First-principles data

tetragonal TiH2, biaxial ε∥ = +1%, (110) plane
functional: revPBE
DOS within ~0.2 eV of EF: 0.536 states/eV per atom
mean magnitude of the group velocity on the Fermi surface: 1.893 10⁵ m/s
strain energy Es: 0.208 meV/atom
mean biaxial stress (tension positive): 0.107 GPa

rock-salt ScS, biaxial ε∥ = +2%, (001) plane
functional: WC
DOS within ~0.2 eV of EF: 0.533 states/eV per atom
mean magnitude of the group velocity on the Fermi surface: 7.171 10⁵ m/s
strain energy Es: 11.85 meV/atom
mean biaxial stress (tension positive): 5.120 GPa

ordered Ge0.125Sn0.875 (space group P-43m)
functional: SCAN
DOS within ~0.2 eV of EF: 0.078 states/eV per atom

MoVTe4, sheet
functional: WC
DOS within ~0.2 eV of EF: 0.735 states/eV per atom